Simulation summary

Formula, Symmetry, System, Functional, Result
Mo3Co3Al2, "R32, no. 155", -, PBEsol, lowest zone-center optical phonon frequency (negative if imaginary) 77.10 cm-1
TiRhPtIn, I-4m2, on the lattice of ScRhPtIn, PBEsol, phonon-limited basal-plane resistivity at 300 K 157.0 uOhm cm; c-axis ρ_e-ph at 300 K 57.17 uOhm cm; λ 0.487; conduction-electron mean free path at 300 K 3.017 nm
GeGa2O4, "Ama2, no. 40", +1% biaxial strain in the (010) plane, LDA, theoretical band gap E_g 3.17 eV
Rb2TaNbO6, "Imm2, no. 44", -, PBEsol, theoretical band gap E_g 2.15 eV